Fe$_5$MnNiPt (Amm2, no. 38); PBEsol; calculated energy band gap 0.0 eV
NiAs-type vanadium monosulfide; HSE06; calculated energy band gap 0.0 eV
InSn3Bi (P21/m), (010) surface, 8.0 Å film; MS-PBEl; calculated energy band gap 0.0 eV
Ru$_2$Ti$_3$W, thin (110)-oriented layer, about 9 Å thick, with Pt for the outermost Ru; HSEsol; calculated energy band gap 0.0 eV
ClNaO$_2$(100) slab (C2/c, no. 15), 11.6 Å film; r2SCAN; calculated energy band gap 3.1 eV
CsF$_6$HgLi(11$\bar{2}$0) slab (P312, no. 149), 8.2 Å film; LDA (remark: doubtful: the cells may differ in a second way, such as a distortion that only some of them made, so their differences needn't come from the stated change); calculated energy band gap 0.2 eV
Pd$_2$Te$_3$(11$\bar{2}$0) slab (R$\bar{3}$m, no. 166), 6.0 Å film; HSE06; calculated energy band gap 0.0 eV
Ir$_2$PtTi$_3$(101) slab (P4/mmm, no. 123), 11.1 Å film; HSE06; calculated energy band gap 0.0 eV
K2CdO2 (Pbcn), (010) surface, 12.3 Å film; HISS; calculated energy band gap 2.8 eV
Mo$_3$Ta$_2$(110) slab (P4/mmm, no. 123), 6.7 Å film; HSE06; calculated energy band gap 0.0 eV
GaPt$_2$Zr$_2$(100) slab (C2/c, no. 15), 17.7 Å film; PBEsol; calculated energy band gap 0.0 eV
calcium metagermanate perovskite (Pnma, no. 62); r2SCAN+rVV10; calculated energy band gap 3.0 eV